First-principles data

| Formula | Space group | System | Theory | Remark | Highest-frequency Γ mode without LO–TO splitting [cm⁻¹] |
|---|---|---|---|---|---|
| In2AsP | P-4m2 | +2.4% biaxial strain in the (001) plane | r2SCAN | without LO-TO splitting | 290 |
| InGaNAs | R3m | - | PET-OMat-S (machine-learned potential) | without LO-TO splitting | 259 |